compound & space group & method & net magnetic moment μ [μB/atom] \\
\hline
TcPoS & F$\bar{4}$3m, No. 216 & DFT (r2SCAN) & 0.00 \\